Compound, Symmetry, Case, Functional, Result
LiRhZnGe, "F-43m, #216", -, r2SCAN+rVV10, volume 13.3 Å³ per atom
inverse trirutile Cr2WO6, P42/mnm, (110) surface, r²SCAN, surface energy 1.26 J/m²